First-principles data

pristine iridium (111) substrate, C atom (bonded to 2 H and 2 C; C-C 1.51 to 1.52 Å) of intact adsorbed BuSH, adsorption density 0.98 nm⁻² by RPBE ΔSCF on r2SCAN+rVV10 geometries (remark: its lab check passed, but had no case like this) → core-level C 1s binding energy (from the Fermi level, calibrated to one measured line) 284.34 eV
TS2 (Si(OH)₃-OSi(OH)₃ + NH₃, Si–O cleavage, SiO₂ cluster model, aq.), 3 further explicit waters, etchant at 1 mol/L, associative path; at this point: Si-O breaks by ωB97M-V/SMD//B3LYP-D4 → Si-O Wiberg bond order (bond to the leaving group) 0.12, intrinsic atomic orbital charge on the central Si 1.90 e, intrinsic atomic orbital charge on the leaving O -1.04 e
amorphous InGaZnO4, O atom (bonded to 3 In and 1 Zn at 2.07 to 2.18 Å), defect-free, quenched sample 2 by r2SCAN with semicore states (remark: such values missed their lab check; a learned potential made the glass) → quadrupole coupling C_Q of ¹⁷O 2.09 MHz
(11-24)-oriented titanium surface (space group P6₃/mmc), vicinal to (0001), no surface reconstruction by r2SCAN+rVV10 on rescaled PBEsol geometries (remark: not checked against measurements; run without spin, though a magnetic state lies lower) → work function 3.37 eV; vs observed: Ti (hcp, P63/mmc): work function = 4.33 eV
amorphous mixed oxide of indium, gallium and zinc in the atomic proportions 1:1:4, Zn atom (bonded to 4 O; to 5 O without the defect; 2.58 Å from the defect) at an O vacancy (charge 0; the missing O was bonded to 1 Ga and 3 Zn; nearest metals Zn at 1.5 Å, Ga at 1.6 Å, Zn at 2.2 Å, Zn at 2.6 Å and Zn at 2.8 Å) by r2SCAN (remark: such values missed their lab check; a learned potential made the glass; includes a lasting rearrangement of the glass) → quadrupole coupling C_Q of ⁶⁷Zn 30.6 MHz, field-gradient asymmetry η 0.66
decomposition of surface-bound MoO₂F₂ to surface-bound MoO₂F and fluorine adatom on Mo(321) by rev-vdW-DF2 (remark: it probably has a faster way to split) → Mo-F distance in the transition state (breaking bond) 2.37 Å, magnitude of the transition state's imaginary frequency (rigid slab) 106 cm-1, net Bader charge on the adsorbate in the transition state -2.01 e, zero-point correction to the forward barrier -0.01 eV
the gas-phase dissociative electron attachment e⁻ + Ta(NtBu)(OH)2 → Ta(OH)2 + NtBu⁻ by B2GP-PLYP-D3(BJ)//ωB97X-D3(BJ) (remark: not checked against measurements; a ground state's spin is unsure; spin-contaminated) → thermochemical threshold energy at 0 K 5.77 eV
Si(100)-2×1:H, with a single H on every dimer atom, reaction Si-H* + aniline → Si-NHPh* + H2, 1.18 nm² supercell by optB88-vdW//r2SCAN+rVV10 (remark: r2SCAN+rVV10 missed its lab check on barriers; a lower path may exist) → activation barrier (from the adsorbed state) 1.74 eV, transition-state energy (relative to the separated reactants) 1.24 eV
moly disilicide (space group I4/mmm), free-standing 0.78 nm thick (001) film, 6 atomic layers thick, Si surface and Mo subsurface layers on each side, 1.29 Å apart before relaxation by PBEsol on rescaled r2SCAN geometries (remark: not checked against measurements) → excess energy over the bulk crystal (0 K) 0.548 eV/atom, excess energy per nominal surface area (0 K) 2.58 J/m²
amorphous Al2O3 with 7.2 OH per nm², reaction O-[C5H15N2Si]* + MoO2Cl2 → O-MoOCl2(O[C5H15N2Si])* at a full inhibitor layer of tris(dimethylamino)(methyl)silane (bound by SiMe(NMe2)3 + H* → SiC5H15N2* + C2H7N; 1.8 per nm²), 1.11 nm² cell, gas at 10 Pa by transition-state theory on r2SCAN+rVV10 (remark: not checked against measurements; one patch of a glass that a learned potential made; other bonds change too; the product can fall back, so it assumes a further step that takes 1 s; the slab has a lower form; with estimated vibrations) → log10 of the net rate per site in s⁻¹, ignoring competing reactions (250 °C) -6.9, log10 of the net rate per site in s⁻¹, ignoring competing reactions (400 °C) -8.5, log10 of the net rate per site in s⁻¹, ignoring competing reactions (550 °C) -9.5
reaction CF₃OCF=CF₂(g) → CF₂OCFCF₂(g) + F(g), parent molecule: perfluoro(methyl vinyl ether) by CCSD(T)//ωB97X-D3(BJ) (remark: not checked against measurements) → bond dissociation energy at 0 K 5.46 eV
F/AlN(10-10) with 6.5 F atoms nm⁻² adsorbed on the originally clean surface, 0.93 nm² surface cell by rev-vdW-DF2//r2SCAN+rVV10 (remark: a rebuilt layer, which a real surface needn't reach) → shift of the vacuum level from the unmodified surface (against the potential deep in the slab) 1.04 eV
gaseous Cr(PF3)⁻, sextet, anion of: (trifluorophosphine)chromium by PBE0-D3(BJ)//ωB97X-D3(BJ) (remark: the quartet is spin-contaminated, so the true gap may differ much) → electronic energy of the quartet relative to the sextet 0.47 eV
O + Cs system (two neutral atoms in free space), most stable electronic state found, E = 0 for the dissociated atoms by scalar-relativistic r2SCAN (remark: not checked against measurements) → interaction energy (1.8 Å apart) -2.068 eV, interaction energy (2 Å apart) -3.051 eV
8-formula-unit perovskite CaTiO₃ cell containing 1 Y and 1 Ta in place of Ti atoms, lowest-energy configuration found, zero stress, space group P1 by r2SCAN+rVV10 (remark: not checked against measurements) → share of O in the valence band edge 0.89, share of Y in the valence band edge 0.06, share of Ti in the conduction band edge 0.84, share of Ta in the conduction band edge 0.10
Co on free-standing pristine graphene under +6% biaxial strain (tensile), transition state for permeation through the layer by r2SCAN+rVV10 → distance from the sheet's mid-plane 0.44 Å, Bader charge of Co 0.75 e, Hirshfeld moment of Co 0.86 μB, net spin moment 1 μB, shortest Co-C distance 1.79 Å, deformation energy of the sheet 6.94 eV
BaAu₂Sb₂ (space group P2₁/m), structure optimized with r2SCAN, axes chosen so that c > a > b by r2SCAN + spin-orbit coupling (remark: without dispersion, so weakly bound layers or chains may lie too far apart) → mean Fermi velocity 6.80 ×10⁵ m/s
Hf₀.₅Zr₀.₅O₂ (Pca2₁) doped with Ce at 12.5% of the cation sublattice, (111) film, -2% biaxial strain, Hf₁₄Zr₁₄Ce₄O₆₄ SQS cell, single domain, axis 1 = long axis, axis 3 ∥ P (fluorite reference) by PBEsol (remark: not checked against measurements) → elastic constant C11 385 GPa, elastic constant C22 390 GPa, elastic constant C33 381 GPa, elastic constant C23 145 GPa, elastic constant C13 142 GPa, elastic constant C12 167 GPa
C dangling bond (backed by three Si, a C adatom over a second-layer C) with added H near the interface of SiO2 on the polar faces of 4H-SiC, 0.4 Å from interface 1 on the amorphous SiO₂ side, Si-face (0001) 4H-SiC/SiO₂ interface by HSE06 (remark: one site in one model; a lower structure may be missing; this method missed its lab check) → binding energy (positive if bound) relative to a free H atom (charge +1 before and after) 2.03 eV, binding energy (positive if bound) relative to a free H atom (charge 0 before and after) 4.65 eV, binding energy (positive if bound) relative to a free H atom (Fermi level at mid-gap of 4H-SiC) 3.74 eV, binding energy (positive if bound) relative to a free H atom (Fermi level at the CBM of 4H-SiC) 4.65 eV
gas-phase reaction GaH2Me → GaH + CH4 by PBE0-D3(BJ) (remark: not checked against measurements) → activation enthalpy at 298 K (one step) 255.9 kJ/mol, activation entropy at 298 K and 1 bar (one step) 12 J/(mol K)
Al(N(CH₃)₂)(acac)* → Al(acac)* + N(CH₃)₂* on the Al/Ir-terminated IrAl(110) surface, acac: acetylacetonate by RPBE//rev-vdW-DF2 (remark: this method puts whole depositions too far uphill) → reaction energy (each species adsorbed separately) 0.38 eV
freestanding ZrO₂ membrane with (101) faces and 5 cation layers, derived from the tetragonal P42/nmc polymorph, indexing cell 3.6 Å × 3.6 Å × 5.2 Å, O-to-NH substitution density of 4 per 45 Å² per side by r2SCAN+rVV10 (remark: not checked against measurements; sensitive to the arrangement of H) → magnitude of the difference between its faces' vacuum levels 0.01 eV, change in ionisation energy from the bare film (from the bulk band edge, mean of both faces) -1.61 eV
substrate-free HfO₂ film 5 cation layers thick, cut parallel to the (111) plane of the monoclinic P21/c crystal, under +3% biaxial strain, clean surfaces by one-shot HSE06 on r2SCAN+rVV10 orbitals and geometries (remark: this method missed its lab check; the k-mesh can miss a band edge) → ionisation energy (from the bulk band edge, mean of both faces) 7.88 eV
gaseous HfS2, name: hafnium disulfide by ωB97X-D3(BJ) → Hf-S distance (center to ligand) 2.202 Å, S-Hf-S angle 113 degrees